Formula	Space group	Theory	Remark	ΔHf [eV/atom]
RuIrNi4Si6	No. 25	hybrid DFT (HSE06)	-	-0.6
double perovskite Cs2ScAgBr6	-	DFT-PBEsol	-	-1.7
GeSnO3	Pm-3m	DFT (r2SCAN)	-	-1.1
WMo4Ni	No. 156	SevenNet-0 (machine-learned potential)	-	0.0
LaIn2BiTe4	No. 10	rev-vdW-DF2	doubtful: it includes the strain energy of another functional's geometry	-0.6
K2CaPbI6	No. 225	DFT (r2SCAN)	-	-1.5
Y2TeS	No. 160	hybrid DFT (HSE06)	-	-1.9
C12H12Cl4N2Pd	P-1	DFT-PBEsol	doubtful: it includes the strain energy of another functional's geometry	-0.2
BaTi2InO6	No. 8	DFT (r2SCAN)	-	-2.8
Hf4PtGa	No. 97	BLYP	doubtful: it includes the strain energy of another functional's geometry	-0.5
Mg4Zn3CdS8	No. 5	DFT (r2SCAN)	-	-1.3
NiCo2Pd	No. 156	rMS-RPBEl	doubtful: it includes the strain energy of another functional's geometry	0.1